Computed values

With HSE06, we obtain for an O atom (bonded to 1 Ga at 1.95 Å, 1 W at 1.96 Å and 1 Zn at 2.00 Å; bonded to the added W; 1.6 Å into the amorphous InGa3Zn2O8 from the interface) at W on Ga's site with added H (charge +4; 2.5 Å into the amorphous InGa3Zn2O8 from the interface) in a stack of a-Al<sub>2</sub>O<sub>3</sub>/a-InGa<sub>3</sub>Zn<sub>2</sub>O<sub>8</sub> stack (remark: one small model of the interface; includes a wider rearrangement of the stack; an unsure alignment; a lower structure may be missing) a ground-state IAO charge of O of -0.91 e.

With HSE06, we obtain for an O atom (bonded to 2 Si at 1.72 to 1.77 Å and 1 Hf at 2.49 Å; 2.3 Å from the defect's centre; 0.6 Å into the amorphous HfO2 from the interface) at an O vacancy (charge 0; 1.0 Å into the amorphous HfO2 from the interface) in a stack of HfO<sub>2</sub> on (001)-oriented Si (remark: one small model of the interface) a ground-state IAO charge of O of -0.85 e.

With HSE06, we obtain for an O atom (bonded to 1 Si at 1.67 Å and 1 Al at 1.85 Å with an angle of 134°; 3.7 Å from the defect's centre; 0.2 Å into the amorphous Al2O3 from the interface) at interstitial H (charge -1; 0.9 Å into the Si from the interface) in a stack of Al<sub>2</sub>O<sub>3</sub> on (001)-oriented Si (remark: one small model of the interface) a ground-state IAO charge of O of -0.89 e.

With HSE06 on HSE06+D3(BJ) geometries, we obtain for an O atom (bonded to 2 Al at 1.74 to 1.84 Å with an angle of 106°; 0.0 Å from the defect's centre; 1.4 Å into the amorphous Al2O3 from the interface) at an O dangling bond (backed by one Al) (charge -1; 1.4 Å into the amorphous Al2O3 from the interface) in a stack of amorphous Al2O3 on monolayer WSe2 (remark: one small model of the interface; includes a wider rearrangement of the stack; a bond of the stack has broken) a ground-state IAO charge of O of -0.99 e.

With HSE06, we obtain for an O atom (bonded to 1 H at 0.97 Å and 2 In at 2.11 to 2.20 Å; bonded to the added H; 3.0 Å into the amorphous In2O3 from the interface) at an In vacancy with added 3 H (charge 0; 3.4 Å into the amorphous In2O3 from the interface) in a stack of a-HfO<sub>2</sub>/a-In<sub>2</sub>O<sub>3</sub> stack (remark: one small model of the interface; includes a wider rearrangement of the stack) a ground-state IAO charge of O of -0.78 e.

Calculations on an O atom (bonded to 2 Al at 1.70 to 1.76 Å with an angle of 145°; 4.4 Å from the defect's centre; 5.5 Å into the amorphous Al2O3 from the other interface) at an O vacancy (charge 0; 4.2 Å into the amorphous Al2O3 from the interface) in a stack of a-HfO<sub>2</sub>/a-Al<sub>2</sub>O<sub>3</sub> stack with HSE06 (remark: one small model of the interface) yield a ground-state IAO charge of O of -0.92 e.

Calculations on an O atom (bonded to 2 Si at 1.59 to 1.70 Å with an angle of 151°; 3.8 Å from the defect's centre; 0.2 Å into the Si from the interface) at a Si vacancy (charge +1; spin moment 1 μB; 3.4 Å into the Si from the interface) in a stack of SiO<sub>2</sub> on (001) silicon (model 3) with HSE06 (remark: one small model of the interface; atoms move off their sites; the defect has rebonded away from its first site) yield a ground-state IAO charge of O of -0.84 e.